| Compound | Case | Theory | Remark | Result |
|---|---|---|---|---|
| CF adsorbate on Ru(0001) | - | r²SCAN+rVV10//rev-vdW-DF2 | the same calculation in rev-vdW-DF2 missed its lab check | formation energy (against CH4(g), HF(g) and H2(g)) 1.12 eV |
| one F atom replacing one O atom in a-Ga<sub>2</sub>O<sub>3</sub> | at an O site with original Ga–O bond lengths of 1.82, 1.91 and 1.95 Å, E<sub>F</sub> at the CBM, referenced to ½F<sub>2</sub> and ½O<sub>2</sub> | DD-PBE0 | a learned potential made the glass; not checked against measurements; one site in one model | formation energy (charge +1) 0.47 eV |
| MoO(EtCp) adsorbed on Mo(110) | - | RPBE//rev-vdW-DF2 | the same calculation in rev-vdW-DF2 missed its lab check | formation energy (against Mo(s), CH4(g), H2O(g) and H2(g)) 6.57 eV |
| substitutional Cl on the O site in amorphous In-Ga-O (In:Ga = 1:5) | site: O, original coordination: 2 Ga (1.87, 1.89 Å) + 1 In (2.13 Å), Fermi level: CBM, reference states: ½Cl<sub>2</sub> and ½O<sub>2</sub> | r²SCAN | a learned potential made the glass; not checked against measurements; one site in one model; includes a lasting rearrangement of the glass | formation energy (charge +1) 1.91 eV; formation energy (charge -1) 3.04 eV |
| SiCH3 adsorbed on Si-terminated TaSi2(10-12) | - | optB88-vdW//rev-vdW-DF2 | the same calculation in rev-vdW-DF2 missed its lab check | formation energy (against CH4(g), SiH4(g) and H2(g)) -0.42 eV |
| interstitial H near the interface of GeO2 on Ge(001) | 4.2 Å into the Ge from interface 1, bonded to 2 Ge at charge +1, bonded to 1 Ge at charge -1, Fermi level at the VBM of Ge, against H2 molecules | r²SCAN | one site in one model; not checked against measurements | formation energy (charge +1) 1.27 eV; formation energy (charge 0) 1.42 eV |
| Al(CH3) adsorbed on Al/Rh-terminated RhAl(110) | - | RPBE//rev-vdW-DF2 | the same calculation in rev-vdW-DF2 missed its lab check | formation energy (against Al(s), CH4(g) and H2(g)) -0.64 eV |
| adsorbed SiH<sub>2</sub>CH<sub>3</sub> on the Si termination of C49-TiSi<sub>2</sub>(021) (indexed with a < c < b) | - | optB88-vdW//rev-vdW-DF2 | the same calculation in rev-vdW-DF2 missed its lab check | formation energy (against CH4(g), SiH4(g) and H2(g)) -0.78 eV |
| interstitial molecular O<sub>2</sub> in amorphous In-Ga-Zn-O with In:Ga:Zn of 3:2:1 | site beside a cavity, triplet O<sub>2</sub> when q = 0, no metal–O bond at either end, n-type limit with E<sub>F</sub> at the CBM, vs. O<sub>2</sub> gas | DD-PBE0 | a learned potential made the glass; not checked against measurements, and a related check on crystals missed; without dispersion; one site in one model | formation energy (charge 0) 1.48 eV; formation energy (charge -1) 0.52 eV; formation energy (charge -2) -0.27 eV |
| interstitial molecular N<sub>2</sub> in amorphous indium zinc oxide (In:Zn = 1:2) | at a site beside a void where it rests at charge 0 as an N2 molecule, with N bonded to Zn at 2.07 Å, and N bonded to In at 2.62 Å, Fermi level at the conduction band minimum, against N2 gas | r²SCAN | a learned potential made the glass; not checked against measurements; without dispersion; one site in one model | formation energy (charge 0) 1.05 eV |
| H_i defect in amorphous In-Ga-Zn oxide, cation ratio In:Ga:Zn = 2:1:1 | site-averaged, E<sub>F</sub> at the CBM, relative to ½H<sub>2</sub> | HSE06 (relaxed in HSE06) | a learned potential made the glass; not checked against measurements | formation energy (charge +1) -0.76 eV; formation energy (charge -1, counting only the hydride at -1) 1.22 eV |
| (CH3)3CN adsorbed on N-terminated ε-TaN(10-11) | - | RPBE//rev-vdW-DF2 | the same calculation in rev-vdW-DF2 missed its lab check | formation energy (against CH4(g), NH3(g) and H2(g)) 2.44 eV |
| Al(CH<sub>3</sub>) surface species on an Al<sub>3</sub>Ta(110) slab with aluminum termination | - | rev-vdW-DF2 | this method missed its lab check | formation energy (against Al(s), CH4(g) and H2(g)) 0.64 eV |
| O-site F dopant in amorphous InGaZnO (In/Ga/Zn = 5/1/3) | O position with first-shell Zn at 1.90, 2.10 Å and In at 2.11, 2.15 Å in the undefected host, E<sub>F</sub> at the CB minimum, (1/2)F<sub>2</sub> and (1/2)O<sub>2</sub> as energy references | DD-PBE0 | a learned potential made the glass; not checked against measurements; one site in one model | formation energy (charge +1) -0.92 eV; formation energy (charge -1) 1.25 eV |
| self-trapped hole center in the peroxide configuration (q = +2) in amorphous In-Ga-Zn oxide (1:4:1 cation ratio) | on atoms within a few Å of an O site at the top of the valence band, originally bonded to Ga at 1.82 Å, Zn at 2.00 Å, In at 2.12 Å, Fermi level at the conduction band minimum, against the perfect film | r²SCAN | a learned potential made the glass; not checked against measurements, and a related check on crystals missed; one site in one model; the holes would rather be in the valence band | formation energy (charge +2) 4.03 eV |
| Me-amd adsorbed on Ni/Si-terminated NiSi(010) (axes b < a < c) | Me-amd: N,N'-dimethylacetamidinate | RPBE//rev-vdW-DF2 | the same calculation in rev-vdW-DF2 missed its lab check | formation energy (against CH4(g), NH3(g) and H2(g)) 4.25 eV |
| Al(CH<sub>3</sub>)I surface species on an Al<sub>3</sub>Ti(110) slab with aluminum termination | - | r²SCAN+rVV10//rev-vdW-DF2 | the same calculation in rev-vdW-DF2 missed its lab check | formation energy (against Al(s), CH4(g), HI(g) and H2(g)) -1.75 eV |
| an interstitial O2 molecule in amorphous Ga-Zn oxide (Ga:Zn = 1:1) | at a site beside a void where it rests at charge 0 as a triplet O2 molecule, with O bonded to no metal, and O bonded to no metal, Fermi level at the conduction band minimum, against O2 gas | r²SCAN | a learned potential made the glass; not checked against measurements, and a related check on crystals missed; without dispersion; one site in one model | formation energy (charge 0) 0.41 eV; formation energy (charge -1) -0.45 eV; formation energy (charge -2) -0.99 eV |
| CH<sub>3</sub>CH<sub>2</sub>C adsorbate on Co(0001) | - | RPBE//rev-vdW-DF2 | the same calculation in rev-vdW-DF2 missed its lab check | formation energy (against CH4(g) and H2(g)) 2.90 eV |
| adsorbed C2 on Si-terminated CoSi<sub>2</sub>(111) carrying 8.1 pre-adsorbed O per nm² | lateral cell area: 1.12 nm² | r²SCAN+rVV10//rev-vdW-DF2 | the same calculation in rev-vdW-DF2 missed its lab check on clean surfaces; the surface itself rearranges; the layer rearranges into a lower form than its reference; an adsorbed state may be short-lived; the layer has a lower arrangement that the search missed; the search may have missed a lower arrangement of the layer; may include a further rebuilding of the surface | formation energy (against CH4(g) and H2(g)) 4.03 eV; change in adsorption energy from the clean surface (positive if weaker) -0.36 eV |
| W(CO)5 adsorbed on Si-terminated tetragonal WSi2(112) | - | r²SCAN+rVV10//rev-vdW-DF2 | the same calculation in rev-vdW-DF2 missed its lab check | formation energy (against W(s), CH4(g), H2O(g) and H2(g)) 9.67 eV |
| O-site N dopant in a-InGaZnO<sub>4</sub> (3 K/ps quench) | O site, original bond lengths Zn–O 1.96 Å, Ga–O 2.02 Å, In–O 2.19 and 2.26 Å, E<sub>F</sub> at the CBM, referenced to ½N<sub>2</sub> and ½O<sub>2</sub> | HSE06 | a learned potential made the glass; not checked against measurements, and a related check on crystals missed; a single hole may be bound too weakly; one site in one model | formation energy (charge 0) 4.86 eV |
| N on O's site in amorphous In-Zn oxide (In:Zn = 1:1) | at an O site originally bonded to Zn at 1.95 Å, In at 2.05 Å, In at 2.11 Å, Fermi level at the conduction band minimum, against ½N2 and ½O2 | HISS | a learned potential made the glass; not checked against measurements, and a related check on crystals missed; one site in one model | formation energy (charge +1) 5.01 eV; formation energy (charge -1) 3.94 eV |
| Al(MeCp)Cl adsorbed on Al/Sc-terminated Al3Sc(111) | - | rev-vdW-DF2 | this method missed its lab check | formation energy (against Al(s), CH4(g), HCl(g) and H2(g)) 3.79 eV |